Sc on Hf's site next to a vacancy of O in HfZrO4 (Pc) (polar orthorhombic phase, Hf and Zr in alternate (001) planes, charge +2, spin 1/2, on the O site with 2 Hf and 1 Zr at a mean 2.11 Å, about C1 symmetry, nucleus: O with 1 Hf at 2.06 Å, 1 Sc at 2.10 Å and 1 Zr at 2.20 Å, 2.72 Å from the atom with the most spin) was studied in DD-PBE0 on HSE06 geometries (remark: the sign means little, as η is near 1), where its quadrupole coupling eQVzz/h of ¹⁷O equals 1.01 MHz.
Within r2SCAN on HSE06 geometries, the niobium-hydrogen pair (Nb_Hf–H_i) in monoclinic HfO2 (P2_1/c) (charge +1, spin 1/2, about C1 symmetry, nucleus: O with 1 H at 1.91 Å, 1 Nb at 2.05 Å and 2 Hf at 2.08 to 2.14 Å, 2.05 Å from the atom with the most spin) is found to have a quadrupole coupling eQVzz/h of ¹⁷O of -1.52 MHz and a net spin on the atom (in its Voronoi cell) of 0.034 electrons.